Ni$_4$Pt$_5$Fe$_4$ (I4/m, #87) / DFT-PBEsol / average volume per atom 12.7 A^3/atom
Ba6In4O10TeSe (I4/mmm) / DFT-HSE06 / ρ$_{calc}$ 6.441 g/cm3 / nearest-neighbor distance averaged over all atoms 2.427 Å / lattice constant a 5.989 Å / length of lattice vector c 23.71 Å / mean Se–neighbor distance (22 nearest neighbors) 3.922 Å / mean Te–neighbor distance (22 nearest neighbors) 3.922 Å
Rh2Ir5Pt (C222) / SCAN+rVV10 / average volume per atom 13.6 A^3/atom
Ni$_4$Pt$_4$Fe (I4/mmm, #139), (100)-oriented surface, 7.8 Å film / DFT-HSE06 (remark: doubtful: the cells may be in different spin or electronic states, so their differences needn't come from the stated change) / net spin moment 0.96 μ_B/atom
AgYSeTe (Cmm2, #35), neutral Ag-site vacancy, 32-atom cell, from the pure elements / optB88-vdW (remark: doubtful: it includes the strain energy of another functional's geometry) / formation enthalpy 0.56 eV
NiIr$_2$O$_6$ (P4$_2$/mnm, #136), (001)-oriented surface, 9.2 Å film / SevenNet-l3i5 (machine-learned potential) / surface formation energy 1.50 J m⁻²
Cu5Co3Ni6 (Cm) / DFT-PBEsol / mean Co–neighbor distance (12 nearest neighbors) 2.463 Å
Ni$_2$CuPt$_6$WMo$_2$ (Cmmm, #65) / EAM (force field) / compression modulus 192 GPa
NiPdSr$_2$As$_4$ (Pm, #6) / DFT-r2SCAN / lattice constant a 4.498 Å / length of lattice vector b 4.482 Å / length of lattice vector c 8.665 Å
RhNiMo$_6$ (Pm-3, #200) / PET-OMat-S (machine-learned potential) / isotropic shear modulus μ (Hill approximation) 78.80 GPa / VRH-averaged elastic modulus E 213.1 GPa / frequency of the highest optical mode at Γ in the computed cell 271.0 cm⁻¹ / E$_{mix}$ (ref. Mo$_3$Rh and Mo$_3$Ni, both Pm-3n) -1.772 meV per atom / polycrystalline Poisson's ratio ν (Hill average) 0.352 / isotropic aggregate V$_P$ 5.803 km s⁻¹
In$_3$Sc$_2$Ca (P4/mmm, #123), (101)-oriented surface, 13.6 Å film / DFT-HSE06 / calculated VBM–CBM gap 0.00 eV
MAX-phase GaMo$_2$C, S substituting for C, 1 in 8 / DFT-r2SCAN / substitutional energy 1.10 eV